DFT results

Task: estimate the r²SCAN+rVV10 result for a C atom (in C4H12NSi; bonded to N and 3 C) of the adsorbed product of the step N-H* + SiH2(NHtBu)2 → N-SiH2(NHtBu)* + tBuNH2 on β-Si3N4(0001) (6.0 NH2/nm², 6.0 NH/nm²) (θ = 0.67 nm⁻²) (remark: the product may have lower forms).
Answer: C–N bond length 1.47 angstrom, C-C bond distance 1.53 angstrom and vertical distance above the highest heavy atom of the adsorbate-free surface 3.5 angstrom